Computed values

With band alignment in G0W0 (on r2SCAN's bands), we obtain for a (011̄5)-oriented LiTaWO₆ surface (R3, #146) a G₀W₀ ionisation potential (IP) of 8.97 eV and an E_vac − E_CBM (G0W0, most stable face) of 4.27 eV. Calculations on CuAlO₂ (dopant: Mg, doping density: 10^20/cm³, growth: 1100 °C at anion share 0.75 and Cu share 1) with VASP (PBEsol) yield a log10 of the compensating charge density in e/cm³ of 15.95 and a dopant supersaturation of -0.957 eV. Calculations on In2O3: In2O3 with 1 F and 2 H added, structure f8e3c7 with r²SCAN yield a net change in energy since the start of -0.97 eV. With PBE, we obtain for CsCaAl₆Si₂ (P4/mmm, #123) a ΔHf of -0.10 eV/atom. Calculations on RbLaV2O7 (Amm2) with r²SCAN yield a density of 4.93 g cm⁻³, a signed distance to the hull of all other phases (positive above) of 97 meV/atom and a cohesive energy Ec of 5.93 eV/atom. Calculations on interstitial H in BaCu2Te2 (Pnma) with the study of a defect in HSE06 (on r2SCAN+rVV10's structures) yield a HSE06 donor ionization energy of 1.11 eV, a HSE06 acceptor ionisation energy of the defect, measured from the top of the valence band of 0.20 eV and a deepest defect transition level measured from the nearer of the VBM and CBM (HSE06) of 0.20 eV. Calculations on (B, Sb)-codoped Ge (N_B = 10^20.12 cm⁻³, N_Sb = 10^19.1 cm⁻³, T_growth = 800 °C) with VASP (PBEsol) yield a log₁₀ of the free-hole density nh in cm⁻³ of 20.08, a log10 of the compensating charge density in e/cm³ of 18.89, a common logarithm of the solubility per cubic centimeter of 19.54 and a dopant supersaturation of 0.229 eV. Calculations on Y₂BrF₅ (P2₁/c, #14) with r²SCAN yield a ΔHf of -4.08 eV/atom. Calculations on the (111) surface of Heusler LuCu2In (Fm-3m) with r²SCAN yield a surface formation energy of 1.46 J m⁻². Calculations on aluminium sulfide (Al₂S₃) (Cc, #9) with HSE06+D3 yield a computed Eg^dir of 4.02 eV and a density of 2.42 g cm⁻³. Experimentally, Al2S3 (P61) has a band gap of 4.1 eV. Experimentally, Al2S3 (wurtzite, P63mc) has a density of 2.55 g/cm³. Calculations on TlCuSc₂Se₄ (R3m, #160) with r²SCAN yield a ΔHf of -1.36 eV/atom. With r²SCAN, we obtain for Tl₂AlTeI₃ (P2₁, #4) a magnetic moment of 0.00 μB per atom. With r2SCAN+rVV10, we obtain for RhBO3 (R-3c) a ΔHf of -1.80 eV/atom. With r²SCAN, we obtain for CaSbO₂I (P2₁/m, #11) an atomic volume of 22.3 Å^3/atom. Calculations on Al-doped 4H-SiC (N_Al = 10^19.5 cm⁻³, T_growth = 2050 °C, anion share = 1) with our DFT code (r2SCAN) yield a log₁₀ of the free-hole density nh in cm⁻³ of 18.75, an acceptor depth of 0.160 eV, a log10 of the compensating charge density in e/cm³ of 13.98 and a dopant supersaturation of -0.956 eV. Calculations on NiCu₃Zn (Cmmm, #65) with r²SCAN yield a density of 9.08 g cm⁻³, a signed distance to the hull of all other phases (positive above) of 18 meV/atom, a cohesive energy Ec of 3.64 eV/atom and a density of states at the Fermi level of 0.34 per eV per atom.